formula  symmetry  case  theory  remark  substitution energy [eV]
1T-titanium ditelluride  P-3m1  Bi substituting for Ti (BiTi), 1 in 9  HSE06+D3(BJ)  -  3.12
BaNb2O6  Pbam  Pb substituting for Nb, 1 in 8  PBEsol  -  8.76
Al3As6GaIn2  P1  Si substituting for Al (SiAl) (site 2 of 3), 1 in 12  r2SCAN  doubtful  2.04
SrSc2TiO6  Pmn21  Na substituting for Sr, 1 in 4  r2SCAN  -  4.36
As2Cs2Li3Na  Pm  Hg substituting for Na (HgNa), 1 in 4  vdW-DF-cx  doubtful: it includes the strain energy of another functional's geometry  0.25
orthorhombic Ba2SiO4  Pnma  Y substituting for Ba (7-fold site), 1 in 8  PBEsol  -  1.46
Al2CoNi3  P4mm  Ga substituting for Al (GaAl) (next to 4 Co and 4 Ni), 1 in 8  LDA  doubtful: it includes the strain energy of another functional's geometry  0.48
NTi2Zn  P63/mmc  Cr substituting for Zn (CrZn), 1 in 8  r2SCAN+rVV10  -  1.07